Calculated properties

Compound; Case; Theory; Result
gas-phase insertion TS for CrO2Cl2 + SiF2 → CrO2(SiClF2)Cl; singlet path; ωB97X-D3(BJ); "imag. freq. (abs. value) 123 cm-1; Hirshfeld charge of the first reactant fragment 0.06 e"
transition state of the gas-phase abstraction Ru(PhEt)(chd) + F → Ru(cyclo[C(CHCH3)CHCHCHCHCH])(chd) + HF; "doublet path; PhEt: ethylbenzene, chd: 1,3-cyclohexadiene"; ωB97X-D3(BJ); "imag. freq. (abs. value) 1245 cm-1; bond length d_Ru–F of the additional bond between the two reacting species 2.68 Å; Ru-F Mayer bond order (extra bond between the reactants) 0.19; Hirshfeld charge of the first reactant fragment 0.31 e; net spin population on the first reactant fragment 0.92"
transition state of the gas-phase addition Ta((CH3)3CN)(N(CH3)2)3 + BCl3 → Ta(BCl2NC(CH3)3)(N(CH3)2)3Cl; singlet path, step 1 of 2; ωB97X-D3(BJ); "imag. freq. (abs. value) 101 cm-1; Hirshfeld charge of the first reactant fragment -0.04 e"
the transition state of the gas-phase ligand exchange Co(CH2CHCH2)(CO)3 + TiCl4 → CoCl(CO)3 + Ti(CH2CHCH2)Cl3; triplet path, step 1 of 2; ωB97X-D3(BJ); "imag. freq. (abs. value) 51 cm-1; Hirshfeld charge of the first reactant fragment -0.01 e; net spin population on the first reactant fragment 1.99"
first transition state in the aqueous cleavage of the Sn-O bond of Sn(CH3)(OH)2-OSn(OH)2CH3 (a cluster model of a tin-oxo resist) by HF; "3 further explicit waters, etchant at 1 mol/L, a path on which the metal first binds the new group; at this point: Sn-F forms"; B3LYP-D4/C-PCM; "unsigned wavenumber of the imaginary mode 81 cm-1; forming Sn–F bond distance 2.704 Å"
transition state for the gas-phase protolysis reaction Ti(OH)2I2 + H2O → Ti(OH)3I + HI; singlet path; ωB97X-D3(BJ); "imag. freq. (abs. value) 759 cm-1; Hirshfeld charge of the first reactant fragment -0.05 e"
transition state for the gas-phase protolysis reaction ZrClI3 + HI → ZrI4 + HCl; singlet path; ωB97X-D3(BJ); "imag. freq. (abs. value) 488 cm-1; Hirshfeld charge of the first reactant fragment -0.06 e"
transition state for the gas-phase protolysis reaction SiH3N(CH3)2 + CH3CH2OH → SiH3OCH2CH3 + HN(CH3)2; singlet path; ωB97X-D3(BJ); "imag. freq. (abs. value) 1146 cm-1; Hirshfeld charge of the first reactant fragment 0.07 e"
transition state of the gas-phase reaction Ru(cyclo[CHCHCHCHN])(EtCp) + Si(OH)3(Si(OH)3) → Ru(cyclo[CHCHCHCHN])(Si(OH)3) + Si(OH)3(cyclo[C(CH2CH3)CHCHCHCH]); "singlet path, step 2 of 2; second reactant: a molecular model of an oxygen vacancy, which is an Si-Si bond; surface modeled: silica"; ωB97X-D3(BJ); "imag. freq. (abs. value) 72 cm-1; bond length d_Ru–Si of the additional bond between the two reacting species 2.95 Å; Ru-Si Mayer bond order (extra bond between the reactants) 0.14; Hirshfeld charge of the first reactant fragment 0.16 e"
transition state of the gas-phase protolysis SiH(CH3)3 + CH3C(O)OH → SiH(CH3)2(OC(CH3)(O)) + CH4; singlet path; ωB97X-D3(BJ); "imag. freq. (abs. value) 1246 cm-1; Hirshfeld charge of the first reactant fragment 0.04 e"
first transition state in the aqueous cleavage of the Nb-N bond of NbO(OH)2-NHNbO(OH)2 (a cluster model of the oxidised surface of a nitride of Nb) by H2O2 (keeping its O-O bond); "3 further explicit waters, etchant at 1 mol/L, a path on which the metal first binds the new group; at this point: Nb-O forms"; B3LYP-D4/C-PCM; unsigned wavenumber of the imaginary mode 46 cm-1
gas-phase ligand-exchange TS for PtCl2(CO)2 + GeH4 → PtHCl(CO)2 + GeH3Cl; singlet path, step 2 of 2; ωB97X-D3(BJ); "imag. freq. (abs. value) 256 cm-1; bond length d_Pt–Ge of the additional bond between the two reacting species 2.67 Å; Pt-Ge Mayer bond order (extra bond between the reactants) 0.46; Hirshfeld charge of the first reactant fragment -0.02 e"